Computed values

r2SCAN+rVV10 run on In4S3Cl3 (space group P-31m) finished: enthalpy of formation = -1.0 eV per atom
r²SCAN run on Cs3Pd2 (space group R-3) finished: highest magnetic moment on any atom = 0.07 Bohr magnetons, μ_0M = 0.00 T, E(lowest non-FM order) − E(FM) = -7 meV per magnetic atom
HSE run on Na₃MnCr₃S₈ (space group #166) finished: computed direct gap E_g^dir = 1.40 eV
r2SCAN+U run on MnAs₂O₆ (space group #193) finished: enthalpy of formation = -1.6 eV per atom